Cs2NaCdF6 (space group Fm-3m); DFT-r2SCAN; Cs 5p electron count per atom (filled states): 5.9; occupied Cs 5p band center relative to the Fermi level: -4.67 eV; Cd 4d electron count per atom (filled states): 9.8; occupied Cd 4d band center relative to the Fermi level: -5.72 eV; F 2p electron count per atom (filled states): 5.7; occupied F 2p band center relative to the Fermi level: -1.45 eV
monoclinic Cr₂Na₂AsS₆ (space group C2/m); DFT-r2SCAN; Cr 3d electron count per atom (filled states): 4.7; occupied Cr 3d band centre relative to the VBM: -2.29 eV; As 4s electron count per atom (filled states): 1.8; occupied As 4s band centre relative to the VBM: -10.69 eV; As 4p electron count per atom (filled states): 2.6; S 3p electron count per atom (filled states): 4.7
tetragonal manganese platinum antimonide (Mn₃Pt₁₂Sb) (space group P4/mmm); DFT-r2SCAN; Mn 3d electron count per atom (filled states): 5.5; occupied Mn 3d band center relative to the Fermi level: -2.88 eV; Pt 5d electron count per atom (filled states): 9.0; occupied Pt 5d band center relative to the Fermi level: -3.46 eV; Sb 5s electron count per atom (filled states): 1.7; occupied Sb 5s band center relative to the Fermi level: -10.16 eV
monoclinic gallium titanium oxide (Ga₂Ti₇O₆) (space group C2/m); DFT-r2SCAN; Ga 4s electron count per atom (filled states): 1.2; occupied Ga 4s band center relative to the Fermi level: -7.21 eV; Ga 4p electron count per atom (filled states): 2.5; occupied Ga 4p band center relative to the Fermi level: -3.00 eV; Ti 3d electron count per atom (filled states): 2.6; occupied Ti 3d band center relative to the Fermi level: -2.94 eV
FeCu3Al6 (space group P3m1); DFT-r2SCAN; Fe 3d electron count per atom (filled states): 7.2; occupied Fe 3d band center relative to the Fermi level: -1.63 eV; Cu 3d electron count per atom (filled states): 9.7; occupied Cu 3d band center relative to the Fermi level: -4.37 eV; Al 3p electron count per atom (filled states): 2.3; occupied Al 3p band center relative to the Fermi level: -3.95 eV
cubic cobalt iridium silicide (Co₂IrSi) (space group F4̄3m); DFT-r2SCAN; Co 3d electron count per atom (filled states): 7.8; occupied Co 3d band center relative to the Fermi level: -2.44 eV; Ir 5d electron count per atom (filled states): 8.1; occupied Ir 5d band center relative to the Fermi level: -4.00 eV; Si 3p electron count per atom (filled states): 3.0; occupied Si 3p band center relative to the Fermi level: -5.35 eV
orthorhombic lanthanum indium telluride (La₅In₂Te₂) (space group Cmce); r²SCAN+rVV10; In 5p electron count per atom (filled states): 2.2; occupied In 5p band center relative to the Fermi level: -1.21 eV; Te 5s electron count per atom (filled states): 1.6; occupied Te 5s band center relative to the Fermi level: -12.05 eV; Te 5p electron count per atom (filled states): 4.4; occupied Te 5p band center relative to the Fermi level: -3.84 eV
trigonal Ti₂Nb₃Mo₄ intermetallic (space group P3̄m1); DFT-r2SCAN; Ti 3d electron count per atom (filled states): 2.8; occupied Ti 3d band center relative to the Fermi level: -1.45 eV; Nb 4d electron count per atom (filled states): 4.3; occupied Nb 4d band center relative to the Fermi level: -1.96 eV; Mo 4d electron count per atom (filled states): 5.3; occupied Mo 4d band center relative to the Fermi level: -1.86 eV
monoclinic La₈CoNiPt₂ intermetallic (space group P2/m); DFT-r2SCAN; La 5d electron count per atom (filled states): 2.2; occupied La 5d band center relative to the Fermi level: -1.70 eV; La 4f electron count per atom (filled states): 0.2; occupied La 4f band center relative to the Fermi level: -1.88 eV; Co 3d electron count per atom (filled states): 7.9; occupied Co 3d band center relative to the Fermi level: -1.80 eV
triclinic C₁₆H₁₂F₂N₂O₂ (space group P1̄); r²SCAN+rVV10; C 2p electron count per atom (filled states): 2.6; occupied C 2p band centre relative to the VBM: -5.43 eV; H 1s electron count per atom (filled states): 0.6; occupied H 1s band centre relative to the VBM: -5.96 eV; O 2p electron count per atom (filled states): 4.2; occupied O 2p band centre relative to the VBM: -4.69 eV
trigonal CrMn₂ intermetallic (space group P3̄m1); DFT-r2SCAN; Cr 3d electron count per atom (filled states): 5.0; occupied Cr 3d band center relative to the Fermi level: -2.49 eV; Mn 3d electron count per atom (filled states): 5.6; occupied Mn 3d band center relative to the Fermi level: -3.49 eV
rhombohedral La₄Zn₂InAl intermetallic (space group R3̄m); DFT-r2SCAN; In 5s electron count per atom (filled states): 1.2; occupied In 5s band center relative to the Fermi level: -5.26 eV; In 5p electron count per atom (filled states): 2.3; occupied In 5p band center relative to the Fermi level: -1.22 eV; Al 3p electron count per atom (filled states): 2.2; occupied Al 3p band center relative to the Fermi level: -1.21 eV
rhombohedral lithium uranium zirconium oxide (Li₂UZrO₆) (space group R3); DFT-r2SCAN; O 2p electron count per atom (filled states): 4.8; occupied O 2p band centre relative to the VBM: -1.91 eV
tetragonal La₁₄MgAl intermetallic (space group P4/mmm); DFT-r2SCAN; La 5d electron count per atom (filled states): 2.4; occupied La 5d band center relative to the Fermi level: -0.90 eV; La 4f electron count per atom (filled states): 0.1; occupied La 4f band center relative to the Fermi level: -0.58 eV; Al 3p electron count per atom (filled states): 2.1; occupied Al 3p band center relative to the Fermi level: -1.22 eV
monoclinic Co₈O₁₆As₃ (space group C2/m); r²SCAN+U; O 2p electron count per atom (filled states): 5.1; occupied O 2p band centre relative to the VBM: -3.90 eV
PbTiO3 (space group P2/c); DFT-r2SCAN; Pb 6s electron count per atom (filled states): 1.8; occupied Pb 6s band centre relative to the VBM: -5.44 eV; Pb 6p electron count per atom (filled states): 1.0; occupied Pb 6p band centre relative to the VBM: -2.88 eV; Ti 3d electron count per atom (filled states): 2.1; occupied Ti 3d band centre relative to the VBM: -3.25 eV
tetragonal TiNbMnRu intermetallic (space group P4mm); DFT-r2SCAN; Ru 4d electron count per atom (filled states): 7.3; occupied Ru 4d band center relative to the Fermi level: -3.16 eV
CaIn(BO3)2 (space group R-3); DFT-r2SCAN; In 5s electron count per atom (filled states): 0.5; occupied In 5s band center relative to the Fermi level: -5.64 eV; In 5p electron count per atom (filled states): 0.7; occupied In 5p band center relative to the Fermi level: -4.03 eV; B 2p electron count per atom (filled states): 1.0; occupied B 2p band center relative to the Fermi level: -4.17 eV
monoclinic PdSc₆As₂S₃ (space group C2/m); DFT-r2SCAN; As 4p electron count per atom (filled states): 4.1; occupied As 4p band center relative to the Fermi level: -3.31 eV; S 3p electron count per atom (filled states): 4.8; occupied S 3p band center relative to the Fermi level: -5.30 eV
orthorhombic TiAsTe (space group Immm); DFT-r2SCAN; Ti 3d electron count per atom (filled states): 2.9; occupied Ti 3d band center relative to the Fermi level: -1.99 eV; As 4s electron count per atom (filled states): 1.7; occupied As 4s band center relative to the Fermi level: -11.05 eV; As 4p electron count per atom (filled states): 3.6; occupied As 4p band center relative to the Fermi level: -3.30 eV
tetragonal barium titanium ruthenium phosphide (BaTiRuP₂) (space group I4̄m2); DFT-r2SCAN; P 3p electron count per atom (filled states): 4.0; occupied P 3p band center relative to the Fermi level: -3.50 eV
monoclinic lithium thallium bismuth sulfide (Li₂TlBi₃S₆) (space group C2/m); DFT-r2SCAN; S 3p electron count per atom (filled states): 4.8; occupied S 3p band centre relative to the VBM: -2.67 eV
monoclinic sodium strontium cerium chloride (Na₂SrCeCl₈) (space group P2/m); r²SCAN+rVV10; Ce 5d electron count per atom (filled states): 2.0; Ce 4f electron count per atom (filled states): 1.0; occupied Ce 4f band centre relative to the VBM: -1.72 eV; Cl 3p electron count per atom (filled states): 5.5; occupied Cl 3p band centre relative to the VBM: -1.70 eV
trigonal cobalt protactinium oxide (Co₂PaO₆) (space group P3̄1m); r²SCAN+U; Co 3d electron count per atom (filled states): 7.0; occupied Co 3d band centre relative to the VBM: -2.71 eV; Pa 6d electron count per atom (filled states): 1.5; occupied Pa 6d band centre relative to the VBM: -4.00 eV; Pa 5f electron count per atom (filled states): 1.5; occupied Pa 5f band centre relative to the VBM: -2.40 eV